First-principles data

compound, space group, functional, B0 [GPa]
Cl2 Co1 O8, R3̄, r2SCAN+rVV10, 25
Mg3Ga2S6, R3, r2SCAN meta-GGA, 42
Be3 Cd4 Mo1 P16 Sn8, I4̄, r2SCAN meta-GGA, 71
Ca3Al2TiSi3O13F2, Cc, r2SCAN meta-GGA, 134